DFT results

[r2SCAN+rVV10] amorphous SiO2 with 4.1 OH per nm², reaction O-H* + O-Hf(OH)3* → (O)2Hf(OH)2* + H2O (condensation; following O-H* + HfCl4 → O-HfCl3* + HCl and then O-HfCl3* + H2O → O-HfCl2(OH)* + HCl and then O-HfCl2(OH)* + H2O → O-HfCl(OH)2* + HCl and then O-HfCl(OH)2* + H2O → O-Hf(OH)3* + HCl; the grafted Hf is bonded to one O and one OH of the surface), 1.45 nm² cell (remark: not checked against measurements; may be largely strain; one patch of a glass that a learned potential made): forward activation energy = 0.40 eV, Eb,rev referenced to the adsorbed products = 0.46 eV, maximum uphill energy along the full pathway through desorption, from any state to any later one = 0.57 eV